Cd2MgZnAs2I2 (space group Pm) (2 + 2 superlattice) was studied in AM05, where its computed band-gap energy equals 0.16 eV. Within DFT-LDA, a 2D sheet of Bi2SeTe2 (bilayer, parallel stacking, Te over Bi) (remark: doubtful) is found to have an EA of 5.17 eV. Hf2Ti2CN (space group I-4m2) (1 + 1 superlattice) was studied in MACE-MPA-0 (machine-learned potential), where its formation enthalpy equals -0.95 eV/atom. Within PBE+D3(BJ), a 2D sheet of zirconium disulfide (bilayer, parallel stacking, S over Zr) is found to have an ionization potential of 6.37 eV. A 2D sheet of tin disulfide was studied in PBE+D3(BJ), where its cell length a equals 3.658 Å, its mean nearest-neighbour (NN) spacing equals 2.581 Å and its out-of-plane distance between the outermost atoms equals 2.967 Å. NbMoCSi (space group P3m1) was studied in r2SCAN meta-GGA, where its formation enthalpy equals -0.21 eV/atom. Within MACE-MPA-0 (machine-learned potential), MgLaScO4 (magnesium lanthanum scandium oxide) (space group #107) (1/1 superlattice) is found to have a formation enthalpy of -3.11 eV/atom. Within r2SCAN meta-GGA, intermetallic Hf6AlSn (space group #200) is found to have a D(E) averaged from about 0.4 eV below to about 0.4 eV above E_F of 1.028 states/eV per atom. Within r2SCAN+rVV10, a 2D sheet of ScGe2SbS5 (parallel bilayer, S-on-S stacking) is found to have a cell length a of 3.801 Å, a mean nearest-neighbour (NN) spacing of 2.625 Å, an out-of-plane distance between the outermost atoms of 28.44 Å and a centre-to-centre interlayer spacing of 16.04 Å. TiSiN2O (space group #9) was studied in DFT (PBEsol), where its formation enthalpy equals -1.79 eV/atom. Within r2SCAN meta-GGA, Fe2PtB3 (iron platinum boride) (space group #63) (remark: not the ground state; doubtful: it includes the strain energy of another functional's geometry) is found to have a formation enthalpy of -0.05 eV/atom. Hf2N (space group P42/mnm) was studied in MACE-MPA-0 (machine-learned potential), where its mean atomic volume equals 15.5 Å³ per atom.